Simulation summary

Calculations on the (11-20) face of OsFrF6 in R-3 (12.1 Å thick film) with HSEsol yield a CBM depth below vacuum of 5.25 eV. Calculations on the (010) surface of Cd2Hg2STe3 in Cm (6.7 Å film) with DFT-HSE06 yield a computed electronic band gap of 1.75 eV. With OFR2, we obtain for a hafnium substitutional on zirconium (next to 4 Mg and 8 Zr) in ZnZr4Mg in P4/mmm (1 out of 16) (remark: doubtful: it includes the strain energy of another functional's geometry) a ΔE_sub of 0.09 eV. Calculations on Co2Pt6Ni in Fmmm with DFT-PBEsol yield a ΔEf of -0.09 eV per atom.